Compound & Case & Method & Ionization energy [eV] \\
\hline
WS$_{2}$ & 2D form, parallel-stacked bilayer, S on top of S & HSE06 hybrid DFT & 5.94 \\
InS & 2D form, parallel-stacked bilayer, S on top of S & BLYP & 5.98 \\